Relaxed structures from a DFT study of these cases, among others:
- the reaction ZrI* + F* + HI(g) → ZrI2* + HF(g) at the added Zr atom (originally bonded to 6 F) on β-ZrF4(100) with one added ZrF4 unit
- the reaction ZrI2* + 2 F* → ZrF2I2(g) at the added Zr atom (originally bonded to 6 F) on β-ZrF4(100) with one added ZrF4 unit
- the reaction Zr* + 4 F* → ZrF4(g) at the added Zr atom (originally bonded to 6 F) on β-ZrF4(100) with one added ZrF4 unit
- the reaction Zr* + 4 F* + 2 HI(g) → ZrF2I2(g) + 2 HF(g) at the added Zr atom (originally bonded to 6 F) on β-ZrF4(100) with one added ZrF4 unit
- the etch reaction ZrF4(s) + 2 HI(g) → ZrF2I2(g) + 2 HF(g) of bulk ZrF4 (C2/c)
- the reaction ZrI* + F* + SiI4(g) → ZrI2* + SiFI3(g) at the added Zr atom (originally bonded to 6 F) on β-ZrF4(100) with one added ZrF4 unit
- the reaction Zr* + 4 F* + 2 SiI4(g) → ZrF2I2(g) + 2 SiFI3(g) at the added Zr atom (originally bonded to 6 F) on β-ZrF4(100) with one added ZrF4 unit
- the added Zr atom (originally bonded to 6 F) carrying 1 I (the surface has 1 F fewer) on β-ZrF4(100) with one added ZrF4 unit

They can include metastable forms and reference structures, such as a clean host or a free molecule. Learned potentials proposed many of the starting structures, and made any amorphous part.

A slab (F130I2Zr33), relaxed in r2SCAN+rVV10 with the first 54 atoms held:
165
Lattice="12.5928 0 0 3.1541 12.1914 0 0 0 35" pbc="T T F"
F 8.293 0.229 6.013
F 3.203 1.425 6
F 3.574 6.325 6.014
F 11.076 7.521 6
F 10.513 4.226 6.604
F 6.764 6.041 6.618
F 5.794 10.322 6.604
F 14.638 12.137 6.617
F 1.495 4.386 6.896
F 9.369 10.482 6.896
F 5.878 0.895 7.079
F 13.751 6.991 7.079
F 4.005 3.724 7.285
F 11.879 9.819 7.285
Zr 4.113 1.719 7.613
Zr 2.83 5.574 7.57
Zr 11.987 7.815 7.613
Zr 10.704 11.67 7.57
F 10.845 2.102 8.087
F 6.126 8.197 8.088
F 8.74 5.354 8.188
F 4.021 11.45 8.188
F 11.486 5.972 8.32
F 6.767 12.068 8.32
F 4.787 5.819 8.4
F 12.66 11.915 8.4
Zr 11.532 0.152 8.48
Zr 10.416 4.125 8.471
Zr 6.812 6.248 8.48
Zr 5.697 10.221 8.471
F 7.436 0.999 9.049
F 2.662 2.151 9
F 2.717 7.094 9.049
F 10.536 8.247 9.001
F 0.376 1.393 9.327
F 5.309 2.244 9.284
F 8.855 3.015 9.265
F 12.305 3.808 9.312
F 6.688 4.335 9.289
F 8.249 7.488 9.327
F 13.182 8.34 9.285
F 4.135 9.111 9.265
F 7.586 9.904 9.312
F 14.561 10.431 9.289
F 2.225 4.56 9.396
F 10.1 10.656 9.396
F 10.72 0.757 10.428
Zr 7.088 2.545 10.386
Zr 1.327 2.974 10.4
F 10.132 5.055 10.414
F 6.001 6.853 10.428
Zr 2.369 8.641 10.386
Zr 9.201 9.069 10.4
F 5.413 11.15 10.414
F 14.054 7.056 11.427
F 11.026 9.435 11.404
F 6.188 0.982 11.455
F 1.843 1.195 11.456
F 8.64 1.623 11.487
F 3.099 3.362 11.493
F 8.04 4.024 11.467
F 9.711 7.303 11.457
F 3.922 7.736 11.508
F 3.323 10.138 11.476
F 8.675 10.733 11.54
F 12.289 2.456 11.566
F 5.621 3.497 11.557
F 13.409 4.636 11.556
F 7.548 8.557 11.551
F 13.518 9.578 11.573
F 12.231 0.097 12.348
Zr 9.381 5.384 12.332
F 7.49 6.167 12.293
Zr 10.61 1.466 12.367
F 10.303 3.483 12.369
Zr 5.89 7.558 12.367
F 5.585 9.596 12.419
Zr 4.673 11.488 12.351
F 5.089 5.702 12.818
F 11.389 5.685 12.774
F 6.68 11.814 12.77
F 13.007 11.781 12.779
F 10.6 11.347 12.969
Zr 12.145 9.926 13.118
F 4.629 1.795 13.204
Zr 4.302 3.809 13.178
F 2.685 5.183 13.207
Zr 13.393 5.992 13.172
F 12.442 7.894 13.193
Zr 8.699 12.095 13.174
F 2.217 7.45 13.829
F 10.413 9.035 13.827
F 9.351 6.718 13.949
F 1.499 0.613 13.992
F 9.293 1.799 13.976
F 2.619 2.802 13.977
F 13.055 4.025 14.038
F 8.657 4.325 14.013
F 7.14 7.877 14.02
F 4.636 7.951 14.044
F 8.35 10.212 14.026
F 6.917 1.227 14.064
F 11.801 1.838 14.087
F 6.262 3.631 14.059
F 13.979 9.767 14.146
F 3.874 10.409 14.069
Zr 0.978 2.309 15.136
F 4.179 4.45 15.129
F 12.866 6.255 15.109
Zr 8.884 8.403 15.084
Zr 3.047 8.799 15.104
F 11.85 10.851 15.069
F 4.918 0.223 15.168
Zr 7.854 2.756 15.155
F 10.749 7.655 15.799
F 9.627 3.141 16.137
F 3.524 6.919 16.076
F 7.244 9.194 16.101
F 0.224 0.689 16.25
F 2.675 1.426 16.214
F 1.921 3.806 16.242
F 14.027 8.201 16.211
F 8.276 0.924 16.254
F 6.133 2.3 16.324
F 9.7 9.966 16.255
F 7.503 4.39 16.434
F 15.035 10.425 16.42
F 12.166 3.075 16.494
F 8.353 6.962 16.468
F 4.615 9.166 16.475
Zr 11.182 11.181 17.008
Zr 4.552 1.195 17.07
Zr 3.352 5.113 17.051
F 5.429 5.479 17.144
Zr 12.371 7.238 17.12
F 12.149 9.409 17.072
F 6.859 11.484 17.24
F 11.458 5.418 17.284
F 14.069 5.923 17.351
F 6.301 0.001 17.495
F 4.063 3.176 17.467
F 13.074 11.758 17.671
Zr 6.109 9.69 17.841
Zr 15.163 11.811 17.898
Zr 10.714 3.503 17.991
Zr 7.314 5.813 17.982
F 6.233 7.616 17.978
F 4.506 11.209 18.017
F 10.571 7.752 18.233
F 9.189 4.95 18.255
F 11.727 1.518 18.45
F 8.076 9.508 18.461
F 9.307 2.373 18.634
F 13.067 7.7 18.814
F 4.39 1.093 18.941
F 3.5 5.37 18.906
F 10.667 10.341 18.868
F 6.698 4.799 19.428
F 8.282 7.125 19.396
F 11.641 3.975 19.563
F 5.619 9.535 19.649
F 14.936 10.971 19.559
Zr 9.579 8.711 19.785
I 11.082 7.347 21.571
I 8.469 10.402 21.622

A slab (F130I2Zr33), relaxed in r2SCAN+rVV10 with the first 54 atoms held:
165
Lattice="12.5928 0 0 3.1541 12.1914 0 0 0 35" pbc="T T F"
F 8.293 0.229 6.013
F 3.203 1.425 6
F 3.574 6.325 6.014
F 11.076 7.521 6
F 10.513 4.226 6.604
F 6.764 6.041 6.618
F 5.794 10.322 6.604
F 14.638 12.137 6.617
F 1.495 4.386 6.896
F 9.369 10.482 6.896
F 5.878 0.895 7.079
F 13.751 6.991 7.079
F 4.005 3.724 7.285
F 11.879 9.819 7.285
Zr 4.113 1.719 7.613
Zr 2.83 5.574 7.57
Zr 11.987 7.815 7.613
Zr 10.704 11.67 7.57
F 10.845 2.102 8.087
F 6.126 8.197 8.088
F 8.74 5.354 8.188
F 4.021 11.45 8.188
F 11.486 5.972 8.32
F 6.767 12.068 8.32
F 4.787 5.819 8.4
F 12.66 11.915 8.4
Zr 11.532 0.152 8.48
Zr 10.416 4.125 8.471
Zr 6.812 6.248 8.48
Zr 5.697 10.221 8.471
F 7.436 0.999 9.049
F 2.662 2.151 9
F 2.717 7.094 9.049
F 10.536 8.247 9.001
F 0.376 1.393 9.327
F 5.309 2.244 9.284
F 8.855 3.015 9.265
F 12.305 3.808 9.312
F 6.688 4.335 9.289
F 8.249 7.488 9.327
F 13.182 8.34 9.285
F 4.135 9.111 9.265
F 7.586 9.904 9.312
F 14.561 10.431 9.289
F 2.225 4.56 9.396
F 10.1 10.656 9.396
F 10.72 0.757 10.428
Zr 7.088 2.545 10.386
Zr 1.327 2.974 10.4
F 10.132 5.055 10.414
F 6.001 6.853 10.428
Zr 2.369 8.641 10.386
Zr 9.201 9.069 10.4
F 5.413 11.15 10.414
F 14.064 7.063 11.443
F 11.011 9.441 11.427
F 6.196 0.974 11.453
F 1.841 1.191 11.456
F 8.641 1.628 11.481
F 3.097 3.354 11.486
F 5.617 3.495 11.547
F 8.037 4.033 11.463
F 9.714 7.304 11.455
F 3.925 7.74 11.513
F 3.318 10.138 11.479
F 8.677 10.735 11.544
F 12.292 2.452 11.567
F 13.406 4.636 11.557
F 7.553 8.556 11.555
F 13.509 9.582 11.557
Zr 9.385 5.392 12.328
F 7.492 6.175 12.312
F 12.228 0.094 12.356
Zr 10.611 1.468 12.36
F 10.306 3.487 12.363
Zr 5.893 7.558 12.376
F 5.582 9.589 12.41
Zr 4.67 11.482 12.352
F 5.084 5.701 12.805
F 11.389 5.691 12.77
F 6.675 11.798 12.774
F 12.999 11.785 12.765
F 10.596 11.335 13.022
Zr 12.163 9.924 13.125
F 4.615 1.792 13.18
Zr 4.293 3.809 13.165
F 2.679 5.177 13.186
Zr 13.39 5.992 13.189
F 12.457 7.897 13.196
Zr 8.691 12.089 13.17
F 2.219 7.423 13.877
F 10.448 9.024 13.877
F 1.5 0.617 13.985
F 6.897 1.241 14.039
F 9.286 1.805 13.954
F 2.62 2.801 13.989
F 6.244 3.642 14.034
F 13.053 4.019 14.036
F 8.653 4.334 13.992
F 9.365 6.728 13.96
F 7.146 7.899 14.04
F 8.368 10.206 14.043
F 11.794 1.838 14.086
F 4.638 7.937 14.057
F 14.037 9.765 14.107
F 3.909 10.4 14.082
Zr 0.971 2.302 15.127
Zr 7.841 2.765 15.113
F 4.146 4.472 15.114
F 12.835 6.247 15.117
Zr 8.9 8.405 15.112
Zr 3.056 8.799 15.128
F 11.949 10.805 15.074
F 4.881 0.229 15.153
F 10.727 7.659 15.885
F 9.598 3.157 16.122
F 3.486 6.956 16.123
F 0.229 0.678 16.229
F 8.267 0.954 16.193
F 2.66 1.412 16.231
F 13.953 8.24 16.209
F 7.309 9.204 16.168
F 6.116 2.312 16.294
F 1.891 3.803 16.254
F 7.459 4.406 16.341
F 9.748 9.994 16.273
F 15.11 10.389 16.439
F 12.141 3.066 16.478
F 8.332 6.933 16.468
F 4.68 9.161 16.488
Zr 3.321 5.113 17.042
Zr 11.22 11.249 16.98
Zr 4.549 1.2 17.058
F 5.385 5.504 17.073
Zr 12.349 7.256 17.188
F 12.085 9.437 17.215
F 11.456 5.424 17.336
F 6.894 11.471 17.314
F 6.3 0.012 17.409
F 4.049 3.183 17.446
F 14.05 5.942 17.362
F 13.191 11.846 17.409
Zr 7.26 5.742 17.928
Zr 6.153 9.662 17.898
Zr 15.205 11.817 17.896
Zr 10.703 3.47 17.976
F 6.235 7.584 18.004
F 4.531 11.189 18.073
F 9.143 4.866 18.2
F 10.526 7.746 18.366
F 11.812 1.524 18.473
F 9.342 2.265 18.586
F 8.103 9.417 18.6
F 4.466 1.128 18.937
F 3.502 5.362 18.895
F 13.036 7.664 18.896
F 6.621 4.572 19.248
F 8.173 6.88 19.454
F 14.815 10.952 19.518
F 11.549 3.96 19.588
F 5.639 9.516 19.7
I 11.052 10.909 19.894
Zr 9.441 8.407 20.03
F 8.306 9.231 21.288
I 10.953 7.009 21.778
